Computed values

With MACE-MPA-0 (machine-learned potential), we obtain for tetragonal Pb2TiZrO6 (space group P4mm, No. 99) a volume per atom of 14.3 Å^3/atom.